| formula | case | method | q_Bader(Y) [e] | total Bader charge on the ligands [e] | Y atom outward displacement [Å] | smallest bond length linking the yttrium atom to the surface [Å] | number of bonds still linking the Y atom to the surface |
|---|---|---|---|---|---|---|---|
| YF3(010) slab | top Y atom (originally bonded to 8 F) carrying 2 HCOO (the surface has 2 F fewer), A = 1.66 nm² per surface cell | r2SCAN+rVV10 | 2.42 | -1.55 | 0.08 | 2.24 | 7 |